Calculations on NbNi₃ (space group No. 221) with optPBE-vdW yield an energy of formation of -0.16 eV/atom. Experiment gives NbNi3 (δ) a formation enthalpy of -130 kJ/mol.

With optB88-vdW, we obtain for ordered GaTe₀.₂₅S₀.₇₅ (space group No. 156) an energy of formation of -0.63 eV/atom.

Calculations on Ba₂MgSeO₆ (space group No. 225) with HSE06 yield an energy of formation of -2.06 eV/atom.

With r²SCAN, we obtain for Hf₈CoRhZn₂ (space group No. 139) an energy of formation of -0.33 eV/atom.

With HSE06, we obtain for In₄N₂S₂Se (space group No. 12) an energy of formation of -0.14 eV/atom.

Calculations on Be₃ZnS₂Se₂ (space group No. 160) with r²SCAN yield an energy of formation of -0.99 eV/atom.

Calculations on Li₂H₆PtO₆ (space group No. 147) with MACE-MPA-0+D3(BJ) (machine-learned potential) yield an energy of formation of -1.33 eV/atom.

Calculations on Ge7Sn3 (space group Imm2) with AM05+SOC (remark: doubtful: it includes the strain energy of another functional's geometry) yield an energy of formation of 0.04 eV/atom.

Calculations on CaNi₂Zn₂ (space group No. 139) with HSE06 yield an energy of formation of -0.16 eV/atom.

With LDA, we obtain for Zr3WIn2C2 (space group P3m1) (remark: doubtful: it includes the strain energy of another functional's geometry) an energy of formation of -0.57 eV/atom.

With PBEsol, we obtain for InGa₃As₂Sb₂ (space group No. 6) an energy of formation of -0.16 eV/atom.

Calculations on SrMg₅P₄ (space group No. 164) with r²SCAN yield an energy of formation of -0.96 eV/atom.

With LDA, we obtain for Ca₆HfSe₂S₆ (space group No. 225) an energy of formation of -2.14 eV/atom.

With MACE-MPA-0 (machine-learned potential), we obtain for ScTiIr₂ (space group No. 65) (remark: doubtful: it relaxed to a cell whose proportions differ from the given one's by over 8%) an energy of formation of -0.88 eV/atom.

Calculations on Sc₃LaAl₈ (space group No. 156) with MACE-MPA-0 (machine-learned potential) yield an energy of formation of -0.45 eV/atom.

Calculations on MgCu₂B₂ (space group No. 139) with HSE06 (remark: doubtful: it includes the strain energy of another functional's geometry) yield an energy of formation of 0.17 eV/atom.